According to r²SCAN, Pr2O2Te (praseodymium oxytelluride) (I4/mmm) has a me* in the ab plane of 2.5 m0 and an electron mass parallel to the c-axis of 7.2 m0.
According to r2SCAN+rVV10, K3Pm2TmSe6 (C2/m) has an electron effective mass along b of 0.47 m0, an effective mass of electrons along the crystallographic a axis of 0.47 m0 and an electron effective mass perpendicular to the ab plane of 0.73 m0.
According to r2SCAN+rVV10, NaOsBr5 (C2/c) has an electron mass 3° off the c-axis of 3.4 m0, a CB effective mass me* at 3° from the a* direction of 17 m0 and an electron effective mass along b of 36 m0.
At the r²SCAN level, Tl2MnScO6 (P1) shows an electron effective mass along an axis tilted 7 degrees from [111] of 0.41 m0, an electron effective mass along an axis tilted 6 degrees from [10−1] of 0.42 m0 and an electron effective mass along an axis tilted 18 degrees from [1−11] of 0.62 m0.
At the r2SCAN+rVV10 level, RbInNpCl6 (P42nm) shows a me* in the ab plane of 32 m0.
At the r²SCAN level, CuAlZrS4 (Imma) shows an effective mass of electrons along the crystallographic a axis of 0.13 m0, an electron mass parallel to the c-axis of 0.39 m0 and an electron effective mass along b of 0.41 m0.
According to r²SCAN, CeGdS3 (Pnma) has an electron effective mass along b of 0.51 m0, an electron mass parallel to the c-axis of 0.62 m0 and an effective mass of electrons along the crystallographic a axis of 0.63 m0.
According to r2SCAN+rVV10, Ba2AlS4 (P-1) has an effective mass of electrons along the crystallographic a axis of 0.33 m0, an effective electron mass along a direction 6° from [010] of 7.0 m0 and a me* at 6° from the ab-plane normal of 12 m0.
At the r2SCAN+rVV10 level, KDyS2 (R-3m) shows a me* in the ab plane of 0.48 m0 and an electron mass parallel to the c-axis of 0.71 m0.
At the r2SCAN+U level, dolomite-type MnSn(BO3)2 shows a me* in the ab plane of 0.52 m0 and an electron mass parallel to the c-axis of 1.0 m0.
At the r2SCAN+rVV10 level, Na2SrCdAs2 (Pmc2_1) shows an effective mass of electrons along the crystallographic a axis of 0.082 m0, an electron mass parallel to the c-axis of 0.094 m0 and an electron effective mass along b of 0.11 m0.
At the r2SCAN+U+rVV10 level, Tl2VCl3F (Immm) shows an effective mass of electrons along the crystallographic a axis of 0.24 m0, an electron effective mass along b of 0.36 m0 and an electron mass parallel to the c-axis of 38 m0.
At the r²SCAN level, CuPaS3 (Cmcm) shows an effective mass of electrons along the crystallographic a axis of 5.0 m0, an electron mass parallel to the c-axis of 9.8 m0 and an electron effective mass along b of 26 m0.
At the r2SCAN+rVV10 level, C10H8Br2Fe (P2_1) shows an electron effective mass along an axis tilted 13 degrees from [10−1] of 3.1 m0, a CB effective mass me* at 22° from the a* direction of 11 m0 and an electron effective mass along b of 16 m0.
According to r²SCAN, Cd2Ru(CN)6 (P-31m) has a me* in the ab plane of 0.85 m0 and an electron mass parallel to the c-axis of 0.84 m0.
According to r2SCAN+rVV10, Na2Ag2PaTe4 (C2/m) has an electron mass 15° off the c-axis of 1.2 m0, an electron effective mass along b of 5.4 m0 and a CB effective mass me* at 15° from the a* direction of 6.9 m0.
According to r2SCAN+U, MgMn5O7F (R3m) has a me* in the ab plane of 2.0 m0 and an electron mass parallel to the c-axis of 48 m0.
At the r2SCAN+rVV10 level, C19H17NaO19Zn3 (P1) shows an effective mass of electrons along the crystallographic a axis of 16 m0 and an effective electron mass at 11° to the b* axis of 29 m0.
According to r²SCAN, AcCuAsH (P3m1) has a me* in the ab plane of 0.17 m0 and an electron mass parallel to the c-axis of 0.55 m0.
At the r2SCAN+U+rVV10 level, Tl2VBr2Cl4 (C2/m) shows an electron effective mass perpendicular to the bc plane of 3.0 m0, an electron mass parallel to the c-axis of 3.2 m0 and an electron effective mass along b of 41 m0.
At the r²SCAN level, SrN (strontium mononitride) (C2/m) shows an electron effective mass along b of 1.5 m0, a CB effective mass me* at 20° from the a* direction of 1.9 m0 and an electron mass 20° off the c-axis of 3.9 m0.
At the r²SCAN level, AgCuGa2O4 (P-6m2) shows a me* in the ab plane of 0.58 m0 and an electron mass parallel to the c-axis of 0.37 m0.
At the r²SCAN level, AgBiOF2 (Cmcm) shows an effective mass of electrons along the crystallographic a axis of 0.46 m0, an electron mass parallel to the c-axis of 0.63 m0 and an electron effective mass along b of 0.76 m0.
According to r²SCAN, Zr2Ru3Bi2 (R3m) has a me* in the ab plane of 0.60 m0 and an electron mass parallel to the c-axis of 0.46 m0.